Computed values

compound; space group; system; theory; result
rhombohedral Sn2Pb3S3Se2; R3m; at 2 GPa; r2SCAN; volume change -3.341 %
tetragonal GaKSe2; I-42d; -; r2SCAN+D3(BJ); average volume per atom 28.0 Å3/atom
orthorhombic TiHfSi; Ima2; -; PET-OMat-S (machine-learned potential); compression modulus 136 GPa
CaNiSn; P4/nmm; -; PBEsol; lowest zone-center optical phonon frequency (negative if imaginary) 28.54 cm-1